{"compound": "CH3NCH(ads) → CH3N(ads) + CH(ads) on mixed-terminated (Si/Ti) Ti5Si3(0001)", "method": "rev-vdW-DF2", "remark": "the program warned about an electronic state", "r(C···N) of the scissile bond in the transition structure [Å]": 2.15, "magnitude of the TS imaginary frequency with the slab atoms held fixed [cm⁻¹]": 242, "Bader charge on the adsorbate in the transition state (net) [e]": -1.99, "zero-point vibrational energy correction to the forward reaction barrier [eV]": -0.10}
{"compound": "CH3NC(CH3)N* → CH3CNCH3* + N* on the Ni/Si-terminated NiSi(010) surface (lattice parameters b < a < c)", "method": "rev-vdW-DF2", "r(C···N) of the scissile bond in the transition structure [Å]": 1.89, "magnitude of the TS imaginary frequency with the slab atoms held fixed [cm⁻¹]": 239, "Bader charge on the adsorbate in the transition state (net) [e]": -2.42, "zero-point vibrational energy correction to the forward reaction barrier [eV]": -0.06}